tetragonal Mn-V-Co-Al compound MnVCo₆Al₄ (I4/mmm) was studied in DFT (PBEsol), where its net magnetic moment equals 0.5 μB per atom.